DFT results

When a (10-11) film of ZrGe2O6 (about 12 Å thick (on the ordered crystal's own axes), with S for the outermost O) is calculated with DFT (PBEsol), the E_vac − E_VBM is 6.43 eV.

We ran PET-OMat-S (machine-learned potential) on Ru4Ni3 in C2/m and found that its VRH shear modulus G is 119.7 GPa, its E_Hill is 309.1 GPa, its ν_H is 0.291, its speed of sound (longitudinal, polycrystalline) is 6.087 km s⁻¹, its transverse acoustic velocity v_T in polycrystalline form is 3.304 km s⁻¹ and its elastic-constant Debye temperature T_D is 472.2 K.

When SrS3(100) surface in P-42_1m, no. 113 (13.3 Å thin film) is calculated with mBEEF, the E_vac − E_VBM is 5.71 eV.

We ran PET-MAD-S 1.6 (machine-learned potential) on Sr6SiSn2 in P-62m, no. 189 and found that its formation energy is -0.64 eV per atom.

When RbInPo(110) surface in Cmcm, no. 63 (8.9 Å thin film) is calculated with DFT (PBEsol), the E_vac − E_CBM is 3.59 eV.

We ran DFT-LDA on BaAlGaB2O7 in R3, no. 146 (remark: doubtful: it includes the strain energy of another functional's geometry) and found that its formation energy is -2.87 eV per atom.

When a neutral Al-on-U antisite in UAu2Al2 in Cmme (30-atom cell, from the pure elements) is calculated with MS1 (remark: not the ground state; doubtful: it includes the strain energy of another functional's geometry), the formation energy is -0.24 eV.

When Ta3MoSi2(110) surface in Fmm2, no. 42 (6.5 Å thin film) is calculated with hybrid DFT (HSE06) (remark: doubtful: it includes the strain energy of another functional's geometry), the γ_surf is 2.65 J/m^2.

We ran DFT (r2SCAN) on Y3GeC in Pm-3m, no. 221 and found that its ν_H is 0.195, its speed of sound (longitudinal, polycrystalline) is 5.813 km s⁻¹, its transverse acoustic velocity v_T in polycrystalline form is 3.578 km s⁻¹ and its elastic-constant Debye temperature T_D is 417.9 K.

We ran DFT (PBEsol) on a neutral aluminum vacancy defect (VAl) in Ca5Ag2Al in Fmmm, no. 69 (32-atom supercell, elemental reference states) and found that its formation energy is 0.99 eV.

We ran DFT (PBEsol) on Sc2SbTe in P63/mmc and found that its formation energy is -1.15 eV per atom.

We ran hybrid DFT (HSE06) on Cd substituting for Ga in BaMnGa2Ge in P2/m (1 in 12) and found that its substitution energy E_sub is 0.59 eV.

We ran TPSS on a neutral Pb vacancy (site 2 of 2) in Pb3Zr2TiO9 in Amm2 (30-atom cell, from the pure elements) (remark: doubtful: it includes the strain energy of another functional's geometry) and found that its formation energy is 4.54 eV.

When RbAgH2Br4(010) surface in I222, no. 23 (12.1 Å thin film) is calculated with DFT (r2SCAN), the theoretical band gap E_g is 3.57 eV.

When MgTi2Sn in P4/mmm, no. 123 is calculated with DFT (r2SCAN), the N(E) within ~0.4 eV of E_F is 0.921 states/eV per atom.

When delta-Ni5Ga3 is calculated with BEEF-vdW, the N(E) within ~0.4 eV of E_F is 0.463 states/eV per atom.

We ran r2SCAN+D3(BJ) on Rh8Sn(001) surface in I4/mmm, no. 139 (3.8 Å thin film) and found that its N(E) within ~0.2 eV of E_F is 1.840 states/eV per atom.

When gamma-FeSi2(110) surface (3.8 Å thin film) is calculated with r2SCAN+rVV10 (remark: doubtful: it includes the strain energy of another functional's geometry), the γ_surf is 1.80 J/m^2.

We ran hybrid DFT (HSE06) on Ba2CuTeO6 in C2/m, no. 12 and found that its theoretical HOMO-LUMO energy gap ΔE_HL is 2.845 eV and its max. atomic spin moment m_s is 0.753 μ_B.

When Zr substituting for Ti in TiNb2Ga2 in P4/mbm (1 in 6) is calculated with DFT (PBEsol), the N(E) within ~0.4 eV of E_F is 0.728 states/eV per atom.

We ran mBJ on BaAu2SnSe3S in P1, no. 1 and found that its directional harmonic mean hole mass ⟨1/m_h*⟩⁻¹ is 0.694 m_0.

When CaYAsS in R3m, no. 160 is calculated with TASK, the directional harmonic mean hole mass ⟨1/m_h*⟩⁻¹ is 0.465 m_0.

When Ti3NbSi2 in Fmm2, no. 42 is calculated with PET-OMat-S (machine-learned potential), the VRH shear modulus G is 93.49 GPa, the E_Hill is 232.8 GPa, the maximum zone-centre vibrational frequency of the computational cell is 428.7 cm^-1, the ΔE_mix vs. I4/mcm Ti2Si and I4/mcm Nb2Si is -9.029 meV atom⁻¹, the ν_H is 0.245 and the speed of sound (longitudinal, polycrystalline) is 7.355 km s⁻¹.

When germanium substituting for silicon (GeSi) in K2SiP2 in Ibam, no. 72 (1 in every 6 substituted) is calculated with DFT (r2SCAN), the lattice parameter a is 6.870 Å, the length of lattice vector b is 12.99 Å, the cell parameter along the c axis is 6.135 Å, the ⟨d_NN⟩ (dopant site, 4-fold coordination) is 2.345 Å and the relative change in volume per atom is 0.764 %.

When Mo4Co3 in P6/mmm, no. 191 is calculated with GAM, the elastic stiffness c33 is 554.6 GPa, the elastic stiffness c44 is 120.1 GPa and the ν_H is 0.279.

We ran DFT (r2SCAN) on MnRu3 in Pmmn, no. 59 and found that its theoretical band gap E_g is 0.00 eV.

When NaPoSe2 in I41/amd is calculated with DFT (r2SCAN), the N(E) within ~0.2 eV of E_F is 0.211 states/eV per atom.

We ran DFT-LDA on ordered PbSe0.125S0.125Te0.75 in P-1, no. 2 and found that its volume per atom is 30.4 Å³/atom.

When FeCo4Pd5PtCu in Pm, no. 6 is calculated with DFT (r2SCAN), the crystallographic density D_x is 11.18 g/cm3, the mean distance to the closest neighbouring atom is 2.632 Å, the cell parameter along the c axis is 10.90 Å, the lattice angle β of the conventional cell is 90.00 deg, the average distance from Pt to its 12 nearest neighbors is 2.670 Å and the average distance from Pd to its 12 nearest neighbors is 2.668 Å.

We ran DFT (r2SCAN) on SrAuAs(11-20) surface in P-6m2, no. 187 (8.8 Å thin film) and found that its E_vac − E_CBM is 3.33 eV.

We ran DFT (r2SCAN) on a neutral yttrium vacancy defect (VY) in YCo2Si2 in I4/mmm, no. 139 (25-atom supercell, elemental reference states) and found that its formation energy is 4.75 eV.

When ordered Zr0.5Ti0.5AsTe0.75Se0.25 in C2, no. 5 is calculated with DFT (PBEsol), the volume per atom is 20.3 Å³/atom.